Computed values

## ordered Sn0.25Ge0.75S0.5Se0.5 (R3m), (11-20) surface, t_film = 7.8 Å
DFT-LDA results
surface energy γ: 0.39 J/m^2

## Cu2SnSSe2 (Cmc2_1), (110) surface, t_film = 17.6 Å
PET-OMat-S (machine-learned potential) results
surface energy γ: 0.29 J/m^2

## Cs2Tl3Cl5 (C2/m), (100) surface, t_film = 20.0 Å
r2SCAN+SOC results
remark: doubtful: it includes the strain energy of another functional's geometry
surface energy γ: 0.21 J/m^2

## PtBiSe (P2_13), (001) surface, t_film = 9.7 Å
r2SCAN+SOC results
remark: doubtful: it includes the strain energy of another functional's geometry
surface energy γ: 0.44 J/m^2

## HfPd5Cu2 (I4/mmm), (100) surface, t_film = 6.0 Å
DFT (PBEsol) results
surface energy γ: 2.04 J/m^2

## CaZrNi2Sb2 (R3m), (11-20) surface, t_film = 6.5 Å
SevenNet-l3i5 (machine-learned potential) results
surface energy γ: 1.03 J/m^2

## Ag2In (Cmcm), (001) surface, 7.2 Å film
r2SCAN meta-GGA results
surface energy γ: 0.68 J/m^2

## SrZn2InGa (I4mm), (100) surface, t_film = 6.6 Å
HSE06 hybrid DFT results
remark: doubtful: it includes the strain energy of another functional's geometry
surface energy γ: 0.86 J/m^2

## CaGa3Al (I4mm), (100) surface, t_film = 10.8 Å
r2SCAN meta-GGA results
surface energy γ: 0.75 J/m^2

## TiNi2Al5 (I4/mmm), (100) surface, t_film = 7.8 Å
MEAM (force field) results
surface energy γ: 1.48 J/m^2

## ScZrGe4 (Amm2), (010) surface, 3.8 Å film
PET-MAD-S 1.6 (machine-learned potential) results
surface energy γ: 1.36 J/m^2

## NbRuRhAl (P4mm), (110) surface, 4.2 Å film
PET-OMat-S (machine-learned potential) results
surface energy γ: 1.97 J/m^2

## MgYbGa4 (P-6m2), (11-20) surface, t_film = 8.7 Å
r2SCAN meta-GGA results
surface energy γ: 1.05 J/m^2

## LaYCo2 (Amm2), (010) surface, t_film = 6.0 Å
DFT (PBEsol) results
surface energy γ: 1.44 J/m^2

## CuBiSF2 (Cmcm), (100) surface, t_film = 7.7 Å
HSE06 hybrid DFT results
surface energy γ: 0.17 J/m^2

## Sc2PdAg (P4/mmm), (110) surface, t_film = 9.4 Å
DFT-LDA results
remark: doubtful: it includes the strain energy of another functional's geometry
surface energy γ: 1.34 J/m^2